Computed values

Compound, Symmetry, Theory, G-modulus [GPa], Young modulus [GPa]
ScZr2N3, No. 164, PBEsol, 169, 414